DFT results

r2SCANh gives ZnAlON (space group Pmc21) an electronic permittivity of 4.00, a lowest optical vibration at Γ of 109 cm⁻¹ and a highest vibration at Γ, with the longitudinal shift of 917 cm⁻¹.
r2SCAN gives Sc6Si10O29 (space group P-1) an electronic permittivity of 3.13, a lowest optical vibration at Γ of 48 cm⁻¹ and a highest vibration at Γ, with the longitudinal shift of 1227 cm⁻¹.
r2SCAN gives Ta2Mo2O11 (space group C2/m, monoclinic) an electronic permittivity of 4.77, a lowest optical vibration at Γ of 38 cm⁻¹, a highest vibration at Γ, with the longitudinal shift of 1054 cm⁻¹ and a mean frequency of the polar vibrations of 196 cm⁻¹.
HSE06, on the structure from r2SCAN+U gives TaVO4 (space group I4_1md, tetragonal) an electronic permittivity of 5.08.
r2SCAN predicts that SiP3H (space group R3, rhombohedral) has an electronic permittivity of 9.06, a lowest optical vibration at Γ of 227 cm⁻¹, a highest vibration at Γ, with the longitudinal shift of 2229 cm⁻¹ and a polar coupling factor 1/ε∞ − 1/ε0 of 0.0097.
r2SCANh gives PrWN3 (space group Pna2_1, orthorhombic) an electronic permittivity of 10.45, a lowest optical vibration at Γ of 82 cm⁻¹ and a highest vibration at Γ, with the longitudinal shift of 1000 cm⁻¹.
r2SCAN+U gives V2Mo2O11 (space group C2, monoclinic) an electronic permittivity of 5.32, a lowest optical vibration of 67 cm⁻¹, a highest vibration at Γ, with the longitudinal shift of 1073 cm⁻¹, a largest principal refractive index of 2.54 and a largest principal Born charge of Mo of 10.41 e.
r2SCAN predicts that LaOBr (lanthanum oxybromide) (space group P4/nmm, tetragonal) has an electronic permittivity of 4.30, a lowest optical vibration at Γ of 90 cm⁻¹, a highest vibration at Γ, with the longitudinal shift of 528 cm⁻¹ and a mean frequency of the polar vibrations of 119 cm⁻¹.
r2SCANh predicts that KHI2 (space group P2_1/c, monoclinic) has an electronic permittivity of 2.92, a lowest optical vibration at Γ of 15 cm⁻¹ and a highest vibration at Γ, with the longitudinal shift of 1648 cm⁻¹.
r2SCAN gives TaO(AsO4) (space group P2_12_12_1, orthorhombic) an electronic permittivity of 3.60, a lowest optical vibration at Γ of 42 cm⁻¹, a highest vibration at Γ, with the longitudinal shift of 1066 cm⁻¹ and a mean frequency of the polar vibrations of 205 cm⁻¹.
r2SCAN gives Ra4Ba2Hf5TiO18 (space group C2/m) an electronic permittivity of 4.61, a lowest optical vibration of 67 cm⁻¹ and a highest vibration at Γ, with the longitudinal shift of 774 cm⁻¹.
r2SCAN predicts that Na2W2O7 (sodium ditungstate) (space group Pnma, orthorhombic) has an electronic permittivity of 4.31, a lowest optical vibration at Γ of 13 cm⁻¹, a highest vibration at Γ, with the longitudinal shift of 971 cm⁻¹ and a mean frequency of the polar vibrations of 63 cm⁻¹.
r2SCAN gives BaTiO(BO3)F (space group P1, triclinic) an electronic permittivity of 3.38, a lowest optical vibration at Γ of 94 cm⁻¹, a highest vibration at Γ, with the longitudinal shift of 1389 cm⁻¹, a lowest polar vibration of 94 cm⁻¹ and a static birefringence of 0.71.
r2SCAN predicts that diaspore (aluminum oxyhydroxide) has an electronic permittivity of 2.92, a lowest optical vibration at Γ of 159 cm⁻¹, a highest vibration at Γ, with the longitudinal shift of 3281 cm⁻¹ and a mean frequency of the polar vibrations of 459 cm⁻¹.
r2SCANh gives GeNbWO5N (space group Cc, monoclinic) an electronic permittivity of 6.32, a lowest optical vibration at Γ of 94 cm⁻¹ and a highest vibration at Γ, with the longitudinal shift of 993 cm⁻¹.
r2SCAN gives K2Mg3Te4 (space group P1, triclinic) an electronic permittivity of 4.58.
r2SCAN gives B22P3S4 (space group P-3m1, trigonal) an electronic permittivity of 6.24, a lowest optical vibration at Γ of 77 cm⁻¹ and a highest vibration at Γ, with the longitudinal shift of 1082 cm⁻¹.
r2SCANh gives Lu2Ge3O9 (space group P213) an electronic permittivity of 2.86, a lowest optical vibration at Γ of 60 cm⁻¹ and a highest vibration at Γ, with the longitudinal shift of 893 cm⁻¹.
r2SCAN predicts that WMoS8 (space group P1) has an electronic permittivity of 7.00.
HSE06, on the structure from r2SCAN+U predicts that NiHfO3 (space group R-3, rhombohedral) has an electronic permittivity of 4.25.
r2SCAN0 gives Hf2ZrO6 (space group C2/m, monoclinic) an electronic permittivity of 3.51, a lowest optical vibration at Γ of 79 cm⁻¹ and a highest vibration at Γ, with the longitudinal shift of 989 cm⁻¹.
r2SCAN predicts that Ge3SiS8 (space group Cc, monoclinic) has an electronic permittivity of 4.78.
r2SCAN predicts that GeBrF (space group Pna2_1, orthorhombic) has an electronic permittivity of 3.58, a lowest optical vibration at Γ of 18 cm⁻¹, a highest vibration at Γ, with the longitudinal shift of 479 cm⁻¹ and a mean frequency of the polar vibrations of 47 cm⁻¹.
r2SCAN gives GeSiAs2 (space group Cm, monoclinic) an electronic permittivity of 9.54, a lowest optical vibration at Γ of 59 cm⁻¹, a highest vibration at Γ, with the longitudinal shift of 503 cm⁻¹ and a largest principal static permittivity of 11.9.